compound; system; functional; remark; net Bader charge of the adsorbed molecule [e]
amorphous SiO2 with 4.1 OH per nm²; "(cyclopentadienyl)tris(dimethylamido)hafnium adsorbed on a full inhibitor layer of CF3COOH (bound by CF3COOH + OH* → C2O2F3* + H2O; 3.4 per nm²), 1.45 nm² cell"; r²SCAN+rVV10; "one patch of a glass that a learned potential made; the adsorbed precursor has a lower state, perhaps behind a barrier; the slab has a lower form"; 0.06
bare Cu(111); "HfCl4 adsorbed on a full inhibitor layer of butyltrihydroxysilane (bound by Si(nBu)(OH)3 → SiC4H11O3* + ½ H2; 5.4 per nm²), less one molecule per cell,, 1.48 nm² cell"; r²SCAN+rVV10; "it binds more strongly between the inhibitors; the adsorbed precursor has a lower state, perhaps behind a barrier; the reference layer relaxed to a lower form"; 0.01